Computed values

Q: What does revTPSS give for a substitutional Zr impurity at the Mo site (Zr(Mo)) in beta-molybdenum disilicide (1-in-9 replacement) (remark: doubtful: it includes the strain energy of another functional's geometry)?
A: The substitution energy is 0.26 eV.

Task: estimate the r²SCAN result for a substitutional Se impurity at the S site (Se(S)) in silver copper sulfide (AgCuS) [Pnma, orthorhombic] (1-in-8 replacement).
Answer: substitution energy 0.22 eV

Q: What does vdW-DF-C09 give for N substituting for P (next to 4 Ga) in Ga3AlP4 [Amm2] (1 in 16) (remark: doubtful: it includes the strain energy of another functional's geometry)?
A: The substitution energy is 0.39 eV.

Q: What does BLYP give for Cd substituting for Bi in NaBiF4 [R-3m] (1 in 4) (remark: doubtful: it includes the strain energy of another functional's geometry)?
A: The substitution energy is 2.66 eV.

Task: estimate the DFT-LDA result for Ca substituting for La in LaPd2Sb2 [P4/nmm] (1 in 6).
Answer: substitution energy 0.89 eV

Task: estimate the PET-OMat-S (machine-learned potential) result for As substituting for S (site 4 of 6) in PdTiMoS6 [Cm] (1 in 18) (remark: doubtful: it includes the strain energy of another functional's geometry).
Answer: substitution energy 1.15 eV

Task: estimate the r²SCAN+rVV10 result for Hf substituting for Sb in hexagonal Ge2Sb2Te5 [P-3m1] (1 in 8).
Answer: substitution energy -1.61 eV

Task: estimate the MACE-MPA-0 (machine-learned potential) result for a substitutional Zr impurity at the W site (Zr(W)) in D019 WCo3 [P63/mmc, hexagonal] (1-in-6 replacement).
Answer: substitution energy -0.10 eV

Q: What does GGA-PBEsol give for a substitutional Ti impurity at the Hf site (Ti(Hf)) in HfSiS [P4/nmm, tetragonal] (biaxial ε_∥ = -1% on (001), doping level 1/8)?
A: The substitution energy is 0.53 eV.

Task: estimate the GGA-PBEsol result for a substitutional vanadium impurity at the Hf site in HfZrTiN3 [P3m1, trigonal] (1-in-4 replacement) (remark: doubtful).
Answer: substitution energy 1.73 eV

Task: estimate the PBE+D3(BJ) result for a substitutional Bi impurity at the Se site (Bi(Se)) (next to 3 Mo) in ordered Mo0.5W0.5Se2 [P-6m2, hexagonal] (1-in-16 replacement).
Answer: substitution energy 2.10 eV

Q: What does SevenNet-0 (machine-learned potential) give for a substitutional Cu impurity at the Ni site (Cu(Ni)) in Hf2PtNiGe2 [P-4m2, tetragonal] (1-in-4 replacement)?
A: The substitution energy is 0.95 eV.

Task: estimate the GGA-PBE result for a substitutional Ni impurity at the Li site (Ni(Li)) in NaLiTaNbO6 [R3, rhombohedral] (1-in-4 replacement) (remark: doubtful).
Answer: substitution energy 4.33 eV

Q: What does GGA-PBE give for a substitutional La impurity at the Zr site (La(Zr)) in barium zirconate (BaZrO3) [I4/mcm, tetragonal] (1-in-6 replacement)?
A: The substitution energy is 3.78 eV.

Task: estimate the vdW-DF-C09 result for a substitutional Pb impurity at the In site (Pb(In)) (site 2 of 2) in ε-indium monoselenide (1-in-16 replacement) (remark: doubtful: it includes the strain energy of another functional's geometry).
Answer: substitution energy 1.17 eV

Q: What does GGA-PBEsol give for a substitutional C impurity at the N site (C(N)) in willemite-II silicon nitride [I-43d, cubic] (1-in-16 replacement) (remark: doubtful: it includes the strain energy of another functional's geometry)?
A: The substitution energy is 3.42 eV.

Task: estimate the DFT-LDA result for Rb substituting for Ba in BaPtSi3 [I4mm] (1 in 5) (remark: doubtful: it includes the strain energy of another functional's geometry).
Answer: substitution energy 2.21 eV

Q: What does GGA-PBEsol give for a substitutional Pb impurity at the Li site (Pb(Li)) (site 1 of 2) in Li2TaNbO6 [R3, rhombohedral] (1-in-8 replacement) (remark: doubtful: it includes the strain energy of another functional's geometry)?
A: The substitution energy is 4.24 eV.

Q: What does r²SCAN give for a substitutional In impurity at the Mg site (In(Mg)) in magnesium plumbide (Mg2Pb) [Fm-3m, cubic] (1-in-16 replacement)?
A: The substitution energy is 0.88 eV.

Task: estimate the r²SCAN result for a substitutional Ag impurity at the W site (Ag(W)) in ZrWMo2Si4 [Pmm2, orthorhombic] (1-in-4 replacement).
Answer: substitution energy 0.93 eV

Q: What does MACE-MPA-0 (machine-learned potential) give for Zn substituting for Ni in NiFe [R-3m] (1 in 16)?
A: The substitution energy is -0.05 eV.

Task: estimate the GGA-PBEsol result for a substitutional N impurity at the C site (N(C)) (site 2 of 2) in ζ-Nb4C3 (1-in-12 replacement).
Answer: substitution energy -1.43 eV

Task: estimate the r²SCAN result for C substituting for N (site 7 of 8) in YSc5In2N8 [R3m] (1 in 24).
Answer: substitution energy 3.69 eV

Task: estimate the r²SCAN+rVV10 result for a substitutional Ga impurity at the Ni site (Ga(Ni)) in ilmenite nickel titanate [R-3, rhombohedral] (1-in-8 replacement).
Answer: substitution energy -0.74 eV